Y6Cu4AgAu [I4/mmm] by PBEsol => compression modulus 81 GPa
CrRuPd6 [P4/mmm] by r2SCAN (remark: doubtful) => compression modulus 179 GPa
TiSn3S7Se [R3m] by PET-MAD-S 1.6 (machine-learned potential) => compression modulus 46 GPa
Ir3Ge [Pm-3m], on the lattice of Ni3Ge by rVV10 => compression modulus 782 GPa
TiRuNiSi3 [Pm] by MACE-MPA-0 (machine-learned potential) => compression modulus 164 GPa
ordered Mg0.5Cd0.5S0.25Se0.75 [P3m1] by MACE-MPA-0 (machine-learned potential) => compression modulus 44 GPa
Rh6Pt [C2/m] by HSE06 => compression modulus 291 GPa
Rb2TaSBr5 [I4mm] by PET-OMAD-S (machine-learned potential) => compression modulus 13 GPa